{"formula": "polar o-Hf₀.₇₅Zr₀.₂₅O₂ with 3.12% of the cations replaced by Mg and 1.56% of the O sites left vacant as compensation", "case": "zero stress, one Hf₂₃Zr₈MgO₆₃ SQS supercell, coherent switching, oxygen moving across the cation planes, Pbcm pathway", "xc": "DFT (PBEsol)", "remark": "not checked against measurements", "barrier height for polarization switching [meV per formula unit]": 152.3, "E_reversed − E_initial (dopants fixed in place) [meV per formula unit]": -1.6, "Psp (half the switching charge along c) [μC/cm²]": 66.2}